Computed values

wurtzite SiGe in P63mc | PET-OMat-S (machine-learned potential) | frequency of the highest optical mode at Γ in the computed cell 397.6 1/cm
rock salt barium oxide in #225 | PBEsol | frequency of the highest optical mode at Γ in the computed cell 168.1 1/cm
RbMgBi in #129 | MACE-MPA-0 (machine-learned potential) | frequency of the highest optical mode at Γ in the computed cell 215.3 1/cm
SrCaHgF₆ in #44 | r2SCAN | frequency of the highest optical mode at Γ in the computed cell 362.6 1/cm | mixing energy relative to Ca₂HgF₆ and Sr₂HgF₆ in the Immm structure 5.529 meV/atom